DFT results

With r2SCAN+D3(BJ), we obtain for Bi at the Se position (Bi_Se) (site 2 of 2) in S₃SeSn₂ (P3m1) (25% Bi doping) (remark: doubtful) a net magnetic moment of the simulation cell (spin only) of 0.247 Bohr magnetons and a maximum site-projected spin moment of 0.078 Bohr magnetons.